We ran PBEsol on P at the Σ7 (321)[-111] symmetric tilt grain boundary in fcc Rh (one solute atom per 0.81 nm²) (remark: the same calculation in r2SCAN missed its lab check) and found that its min E_seg vs. substitutional solute in bulk Rh (E_seg < 0: segregation favored) is -1.66 eV.